First-principles data

Calculations on an O atom (neighbours Ga at 1.87 Å (which has 4 O), Zn at 1.99 Å (4 O), In at 2.04 Å (5 O)) in amorphous InGaZnO4 quenched at 3 K/ps (quenched structure 2, no defects, broadening of 1 eV, energy axis shifted so the ZnO peak matches experiment) with LAK with a full core hole on r²SCAN geometries (remark: such values missed their lab check; a learned potential made the glass) yield an O K-edge absorption onset at a cross section of 0.25 Mb of 531.67 eV, an absorption-weighted mean photon energy ⟨E⟩ at the O K edge from 528 to 548 eV of 538.27 eV, an O K-edge XANES peak energy (peak 1 of 2) of 534.7 eV and an energy position of oxygen K-edge XANES peak 2 of 2 of 544.7 eV.